Computed values

mBEEF gives ZnSe (uniaxial strain ε = +0.75% along [110]) a theoretical smallest direct gap of 1.933 eV. Experimentally, unstrained ZnSe (F-43m) has a band gap of 2.58 eV (298 K).